According to HSE06, a Ti vacancy in a stack of orthorhombic Hf0.5Zr0.5O2 between TiN(111) electrodes with 5.6 more O per nm² (2.3 Å inside the electrode from interface 1, at a site bonded to 6 N, 6.3×10¹³ per cm²) (remark: one site in one model; run without spin; a hybrid's energy for a metal is a doubtful reference; not checked against measurements) has a formation energy at the electrode's Fermi level (against hcp Ti) of 2.88 eV.